Calculated properties

[HSE06+D3] layered monoclinic germanium diselenide: calculated minimum vertical gap between the valence and conduction bands = 2.44 eV, mass density = 4.61 g cm⁻³, formation energy ΔEcp relative to the most competing phases = 17 meV/atom [experimental value: band gap 2.5 eV (crystalline), density 4.39 g/cm³ (layered, α-GeS2 type)]
[HSE06] dolomite-type SrSn(BO3)2: calculated minimum vertical gap between the valence and conduction bands = 6.37 eV
[HSE06] iron(II) molybdate (FeMoO4) in P-43m, No. 215: calculated minimum vertical gap between the valence and conduction bands = 2.78 eV, mass density = 4.43 g cm⁻³, formation energy ΔEcp relative to the most competing phases = 87 meV/atom [experimental value: FeMoO4 (β (MnMoO4 type, monoclinic), C2/m): density 4.368 g/cm³ (X-ray density)]
[HSE06] K2LiLuH6 in Fm-3m: calculated minimum vertical gap between the valence and conduction bands = 4.44 eV, calculated band gap with SOC = 3.76 eV
[HSE06] aluminum tantalate (AlTaO4) in P2/c, No. 13: calculated minimum vertical gap between the valence and conduction bands = 5.61 eV, calculated band gap with SOC = 5.35 eV, mass density = 7.52 g cm⁻³, formation energy ΔEcp relative to the most competing phases = 21 meV/atom [experimental value: AlTaO4 (alumotantite, Pbcn): density 7.47 g/cm³]
[HSE06] AlCrVO7 in P-1: calculated minimum vertical gap between the valence and conduction bands = 3.66 eV
[HSE06] GaSi4H3Se in P21/m, No. 11: calculated minimum vertical gap between the valence and conduction bands = 2.49 eV
[HSE06] BaSrSiO4 in Pnma, No. 62: calculated minimum vertical gap between the valence and conduction bands = 6.54 eV
[HSE06] Na3InO3 in P-1, No. 2: calculated minimum vertical gap between the valence and conduction bands = 2.98 eV, mass density = 3.45 g cm⁻³
[HSE06] BaYAgSe3 in Cmcm: calculated minimum vertical gap between the valence and conduction bands = 2.40 eV
[HSE06] Al3SbP2 in I-4m2, No. 119: calculated minimum vertical gap between the valence and conduction bands = 1.83 eV, calculated band gap with SOC = 1.43 eV
[HSE06] Rb3Rh2I9 in P63/m: calculated minimum vertical gap between the valence and conduction bands = 1.75 eV, calculated band gap with SOC = 1.47 eV